DFT results

Formula & Space group & Case & Method & Adsorption energy of whole CO by a learned potential, which relaxed the structures [eV] \\
\hline
triclinic intermetallic Ni3Pt2 & P-1 & (01-1) surface plane & PET-MAD & -2.40 \\
η-Ti4Ni2O & - & (100) surface plane & PET-MAD & -4.40 \\